monoclinic Sc₃InGa₂N₆ in Cm was studied in r2SCAN, where its elastic Debye temperature equals 654.9 K.

monoclinic SnGe₂N₄ in Pm was studied in PBEsol, where its elastic Debye temperature equals 441.5 K.

HfNb2VO8 in P2/m was studied in PET-OMat-S (machine-learned potential), where its elastic Debye temperature equals 509.2 K.

monoclinic InGaAlP₃ in Cm was studied in SevenNet-0+D3(BJ) (machine-learned potential), where its elastic Debye temperature equals 330.6 K.

Within SevenNet-0+D3(BJ) (machine-learned potential), monoclinic In₃Ga₂Sb₅ in C2 is found to have an elastic Debye temperature of 155.2 K.

AgAu4In5 in Pm was studied in PET-MAD-S 1.6 (machine-learned potential), where its elastic Debye temperature equals 123.1 K.

tetragonal Al₃FeCo₂Ni₂ in I4mm was studied in SevenNet-l3i5 (machine-learned potential), where its elastic Debye temperature equals 433.2 K.

cubic ZnCd₃S₄ in P4̄3m was studied in PET-OMAD-S+D3(BJ) (machine-learned potential), where its elastic Debye temperature equals 239.9 K.